Computed values

* the reaction MoO2Br* → MoOBr* + O* on Mo(110): r2SCAN+rVV10//rev-vdW-DF2 (remark: this method puts whole depositions too far uphill) reaction energy with each species adsorbed separately -0.63 eV
* elementary step SiCl₄* + * → SiCl₃* + Cl* on Ru(0001): rev-vdW-DF2 (remark: not checked against measurements) reaction energy with each species adsorbed separately -2.45 eV